DFT results

r2SCAN meta-GGA run on Ga6RhY2 [No. 164] finished: states at the Fermi level = 0.62 per eV per atom
r2SCAN meta-GGA run on Rh4SiTiZn2 [No. 123] finished: states at the Fermi level = 0.23 per eV per atom
r2SCAN meta-GGA run on Co3Cu3S8 [No. 166] finished: states at the Fermi level = 0.51 per eV per atom
r2SCAN meta-GGA run on Mg8Ga3Ge2 [Cmmm] finished: states at the Fermi level = 0.20 per eV per atom
r2SCAN meta-GGA run on Y2CTe [R-3m] finished: states at the Fermi level = 0.080 per eV per atom
r2SCAN meta-GGA run on TaNb6Bi [Pm-3] finished: states at the Fermi level = 0.48 per eV per atom
r2SCAN meta-GGA run on B2GaNi8 [No. 12] finished: states at the Fermi level = 0.59 per eV per atom
r2SCAN meta-GGA run on CaGaNi2 [No. 166] finished: states at the Fermi level = 0.63 per eV per atom
r2SCAN meta-GGA run on Cu5Mn [No. 65] finished: states at the Fermi level = 0.34 per eV per atom
r2SCAN meta-GGA run on AgBaMg3 [No. 11] finished: states at the Fermi level = 0.48 per eV per atom
r2SCAN meta-GGA run on ordered Sr0.5Ca1.5Cu [No. 12] finished: states at the Fermi level = 0.74 per eV per atom
r2SCAN meta-GGA run on Ca3Zn4Al7 [C2/m] finished: states at the Fermi level = 0.33 per eV per atom
r2SCAN meta-GGA run on Ca4Rh7Sn6 [No. 229] finished: states at the Fermi level = 0.34 per eV per atom
r2SCAN meta-GGA run on VAlB4 [Immm] finished: states at the Fermi level = 0.21 per eV per atom
r2SCAN meta-GGA run on KO6PtTe [No. 149] finished: states at the Fermi level = 0.12 per eV per atom
r2SCAN meta-GGA run on CoGaIn2La6 [No. 148] finished: states at the Fermi level = 0.69 per eV per atom
r2SCAN meta-GGA run on Ag2AuZn7 [Cm] finished: states at the Fermi level = 0.25 per eV per atom
r2SCAN+rVV10 run on Ba3OSn [No. 74] finished: states at the Fermi level = 0.022 per eV per atom
r2SCAN meta-GGA run on CuS3Sc2Se [No. 166] finished: states at the Fermi level = 0.43 per eV per atom
r2SCAN+U run on InNi2O4 [No. 227] finished: states at the Fermi level = 0.41 per eV per atom
r2SCAN meta-GGA run on AlLa5Pd2 [No. 140] finished: states at the Fermi level = 0.62 per eV per atom
r2SCAN meta-GGA run on Ga4Ir2LaRu [No. 166] finished: states at the Fermi level = 0.36 per eV per atom
r2SCAN meta-GGA run on ScNi4Al8 [I4/mmm] finished: states at the Fermi level = 0.34 per eV per atom
r2SCAN meta-GGA run on In3MgRh3 [No. 166] finished: states at the Fermi level = 0.40 per eV per atom
r2SCAN meta-GGA run on Sc2IrAuC [P4/mmm] finished: states at the Fermi level = 0.26 per eV per atom
r2SCAN meta-GGA run on Bi3GeRh4Sr2 [No. 115] finished: states at the Fermi level = 0.58 per eV per atom
r2SCAN meta-GGA run on C3Mn4Y2Zn3 [No. 15] finished: states at the Fermi level = 0.37 per eV per atom
r2SCAN meta-GGA run on EuGa4 [I4/mmm] finished: states at the Fermi level = 0.27 per eV per atom
r2SCAN meta-GGA run on Ba3Cu2 [No. 127] finished: states at the Fermi level = 0.57 per eV per atom
r2SCAN meta-GGA run on InPd2 [No. 62] finished: states at the Fermi level = 0.40 per eV per atom
r2SCAN meta-GGA run on Ag2Ba5OPd [No. 36] finished: states at the Fermi level = 0.48 per eV per atom
r2SCAN+rVV10 run on ordered LaSe0.5S0.5 [No. 59] finished: states at the Fermi level = 0.59 per eV per atom